Computed values

Within RPBE on r2SCAN geometries, vacancy-assisted Cr migration in molybdenum disilicide (MoSi2) (#139) (on Mo's site, paired with a vacancy of Mo) (remark: the same calculation in r2SCAN missed its lab check; may not be converged with the cell's size; an upper bound) is found to have an Ea for diffusion at constant cv of 5.82 eV.
Ca migration by the vacancy mechanism in MoC (P-6m2) (on Mo's site, paired with a vacancy of Mo) was studied in DFT-r2SCAN (remark: this method missed its lab check), where its Ea for diffusion at constant cv equals 2.24 eV.
Within RPBE on r2SCAN geometries, vacancy-assisted Zr migration in niobium trialuminide (NbAl3) (#139) (on Al's site, paired with a vacancy of Al) (remark: the same calculation in r2SCAN missed its lab check) is found to have an Ea for diffusion at constant cv of 1.13 eV.
Within PBEsol on r2SCAN geometries, vacancy-assisted Y migration in AlSc (#221) (on Sc's site, paired with a vacancy of Sc) (remark: the same calculation in r2SCAN missed its lab check; the whole cell distorts, so it may depend on the cell's size; an upper bound) is found to have an Ea for diffusion at constant cv of 1.59 eV.
Within PBEsol on r2SCAN geometries, vacancy-assisted Ni migration in rhodium aluminide (RhAl) (#221) (on Rh's site, paired with a vacancy of Rh) (remark: the same calculation in r2SCAN missed its lab check; an upper bound) is found to have an Ea for diffusion at constant cv of 3.39 eV.
Within RPBE on r2SCAN geometries, vacancy-assisted Ca migration in nickel monoaluminide (NiAl) (#221) (starting from Ca on Ni's site and a vacancy of Ni, whose lowest pair has Ca moved to Al's site) (remark: the same calculation in r2SCAN missed its lab check; may not be converged with the cell's size; an upper bound) is found to have an Ea for diffusion at constant cv of 2.25 eV.
Vacancy-assisted Ta migration in ruthenium monosilicide (RuSi) (#221) (on Si's site, paired with a vacancy of Si) was studied in RPBE on r2SCAN geometries (remark: the same calculation in r2SCAN missed its lab check; may not be converged with the cell's size), where its Ea for diffusion at constant cv equals 3.75 eV.
Within PBEsol on r2SCAN geometries, vacancy-assisted Ir migration in titanium carbide (TiC) (#225) (on C's site, paired with a vacancy of C) (remark: the same calculation in r2SCAN missed its lab check) is found to have an Ea for diffusion at constant cv of 1.90 eV.
Within DFT-r2SCAN, Ge migration by the vacancy mechanism in IrO2 (P42/mnm) (on Ir's site, paired with a vacancy of Ir) (remark: this method missed its lab check) is found to have an Ea for diffusion at constant cv of 4.89 eV.
Within optB86b-vdW on r2SCAN geometries, vacancy-assisted Be migration in tantalum nitride (TaN) (#187) (on Ta's site, paired with a vacancy of Ta) (remark: the same calculation in r2SCAN missed its lab check; a structure wasn't relaxed in its final electronic state) is found to have an Ea for diffusion at constant cv of 1.63 eV.
Within optB86b-vdW on r2SCAN geometries, Ge migration by the vacancy mechanism in Ni2Si (Pnma) (on Ni's site, paired with a vacancy of Ni, axes b < a < c) (remark: the same calculation in r2SCAN missed its lab check) is found to have an Ea for diffusion at constant cv of 0.80 eV.
Within PBEsol on r2SCAN geometries, vacancy-assisted Rh migration in trimolybdenum silicide (Mo3Si) (#223) (on Mo's site, paired with a vacancy of Mo) (remark: the same calculation in r2SCAN missed its lab check; an upper bound) is found to have an Ea for diffusion at constant cv of 2.18 eV.
Within DFT-r2SCAN, vacancy-assisted Ga migration in TiRu (#221) (on Ti's site, paired with a vacancy of Ti) (remark: this method missed its lab check; an upper bound) is found to have an Ea for diffusion at constant cv of 2.82 eV.
Vacancy-assisted Hf migration in Nb4N3 (#139) (on Nb's site, paired with a vacancy of Nb) was studied in PBEsol on r2SCAN geometries (remark: the same calculation in r2SCAN missed its lab check), where its Ea for diffusion at constant cv equals 3.82 eV.
Within PBEsol on r2SCAN geometries, vacancy-assisted Bi migration in vanadium aluminum carbide (V2AlC) (#194) (on Al's site, paired with a vacancy of Al) (remark: the same calculation in r2SCAN missed its lab check; may not be converged with the cell's size) is found to have an Ea for diffusion at constant cv of 0.26 eV.
Within RPBE on r2SCAN geometries, vacancy-assisted Y migration in zirconium disilicide (ZrSi2) (#63) (on Zr's site, paired with a vacancy of Zr, axes c < a < b) (remark: the same calculation in r2SCAN missed its lab check) is found to have an Ea for diffusion at constant cv of 4.78 eV.
Vacancy-assisted Zr migration in platinum dialuminide (PtAl2) (#225) (on Al's site, paired with a vacancy of Al) was studied in RPBE on r2SCAN geometries (remark: the same calculation in r2SCAN missed its lab check), where its Ea for diffusion at constant cv equals 0.74 eV.
Nb migration by the vacancy mechanism in IrAl (Pm-3m) (on Ir's site, paired with a vacancy of Ir) was studied in RPBE on r2SCAN geometries (remark: the same calculation in r2SCAN missed its lab check; an upper bound), where its Ea for diffusion at constant cv equals 4.41 eV.
Within optB86b-vdW on r2SCAN geometries, vacancy-assisted Ca migration in AlTi2C (#194) (on Al's site, paired with a vacancy of Al) (remark: the same calculation in r2SCAN missed its lab check; a structure wasn't relaxed in its final electronic state) is found to have an Ea for diffusion at constant cv of 0.79 eV.
Within optB86b-vdW on r2SCAN geometries, vacancy-assisted Pt migration in ditantalum nitride (Ta2N) (#162) (on Ta's site, paired with a vacancy of Ta) (remark: the same calculation in r2SCAN missed its lab check) is found to have an Ea for diffusion at constant cv of 3.02 eV.
Within PBEsol on r2SCAN geometries, Cd migration by the vacancy mechanism in Ti2N (P42/mnm) (on Ti's site, paired with a vacancy of Ti) (remark: the same calculation in r2SCAN missed its lab check) is found to have an Ea for diffusion at constant cv of 1.40 eV.
Vacancy-assisted Nb migration in ruthenium aluminide (RuAl) (#221) (on Al's site, paired with a vacancy of Al) was studied in DFT-r2SCAN (remark: this method missed its lab check; the vacancy wasn't relaxed in its final electronic state), where its Ea for diffusion at constant cv equals 3.91 eV.
Within DFT-r2SCAN, vacancy-assisted Rh migration in vanadium nitride (VN) (#187) (on V's site, paired with a vacancy of V) (remark: this method missed its lab check) is found to have an Ea for diffusion at constant cv of 2.10 eV.